* cubic CrCo$_{3}$S$_{4}$ [P$\bar{4}$3m, no. 215], biaxially strained by +2% in the (001) plane: r²SCAN total energy per atom referenced to zero strain 5.787 meV/atom, direction-averaged in-plane stress σ$_{ip}$ (positive for tension) 2.962 GPa
* InGa2 [I4/mmm], +2% biaxial strain in the (001) plane: r2SCAN+SOC (remark: doubtful: the k-mesh, or the interpolation on it, may be too coarse) total energy per atom referenced to zero strain 5.434 meV/atom, direction-averaged in-plane stress σ$_{ip}$ (positive for tension) 1.652 GPa
* tetragonal PtMn [P4/mmm, no. 123], +2.25% [100] uniaxial strain, lateral dimensions fixed: GGA-PBEsol total energy per atom referenced to zero strain 7.139 meV/atom, σ (uniaxial, tension positive) 7.152 GPa
* HfZrTi6N8 [Fmmm], +3% shear strain between [100] and [010]: GFN1-xTB (tight binding) total energy per atom referenced to zero strain 2.838 meV/atom, tangential stress 3.198 GPa
* La4RhAg2In [R-3m], +3% biaxial strain in the (0001) plane: PET-OMAD-S (machine-learned potential) total energy per atom referenced to zero strain 14.48 meV/atom, direction-averaged in-plane stress σ$_{ip}$ (positive for tension) 2.875 GPa
* monoclinic Ag$_{3}$Cd$_{2}$AsO$_{6}$ [C2/m, no. 12], [010], [100] shear strain component = +3.6%: CHGNet 0.3.0 (machine-learned potential) total energy per atom referenced to zero strain 1.472 meV/atom, tangential stress 0.884 GPa
* In2B4PSb5 [P3m1], +1.5% biaxial strain in the (0001) plane, other dimensions held: r2SCAN+rVV10 (remark: doubtful) total energy per atom referenced to zero strain 5.266 meV/atom
* tetragonal BeCN$_{2}$ [I$\bar{4}$2d, no. 122], biaxially strained by -0.75% in the (001) plane: PET-MAD-S 1.6 (machine-learned potential) total energy per atom referenced to zero strain 0.379 meV/atom, direction-averaged in-plane stress σ$_{ip}$ (positive for tension) -0.878 GPa
* cubic PtZn$_{7}$ [Fm$\bar{3}$m, no. 225], biaxially strained by +0.5% in the (110) plane: GGA-PBEsol (remark: doubtful: the k-mesh, or the interpolation on it, may be too coarse) total energy per atom referenced to zero strain 0.245 meV/atom, direction-averaged in-plane stress σ$_{ip}$ (positive for tension) 0.882 GPa
* Sc2ZnSb4 [P-4m2], -1.6% biaxial strain in the (001) plane: GGA-PBEsol (remark: doubtful) total energy per atom referenced to zero strain 4.248 meV/atom
* Ga7N5P2 [I-4m2], +2% uniaxial strain along [001]: GFN1-xTB (tight binding) total energy per atom referenced to zero strain 1.684 meV/atom, σ (uniaxial, tension positive) 1.641 GPa
* Sc3CoGa3Ge2 [P-62m], +1.5% uniaxial strain along [1-100]: PET-MAD-S 1.6 (machine-learned potential) total energy per atom referenced to zero strain 1.549 meV/atom, σ (uniaxial, tension positive) 2.035 GPa
* tetragonal YNbO$_{4}$, biaxially strained by +2% in the (001) plane: DFT-LDA total energy per atom referenced to zero strain 10.61 meV/atom, direction-averaged in-plane stress σ$_{ip}$ (positive for tension) 6.948 GPa
* rhombohedral AgF$_{2}$H [R$\bar{3}$m, no. 166], biaxially strained by +1% in the (0001) plane: DFT-LDA total energy per atom referenced to zero strain 0.206 meV/atom, direction-averaged in-plane stress σ$_{ip}$ (positive for tension) 0.290 GPa
* monoclinic Sb$_{4}$As$_{2}$TeS$_{3}$ [Cm, no. 8], uniaxial strain ε = -1.6% along [010]: r2SCAN+D3(BJ) total energy per atom referenced to zero strain 1.463 meV/atom, σ (uniaxial, tension positive) -1.125 GPa
* tetragonal Ta$_{4}$Ru$_{2}$NiAl$_{9}$ [P4mm, no. 99], biaxially strained by -3% in the (001) plane: SevenNet-l3i5 (machine-learned potential) total energy per atom referenced to zero strain 14.28 meV/atom, direction-averaged in-plane stress σ$_{ip}$ (positive for tension) -5.172 GPa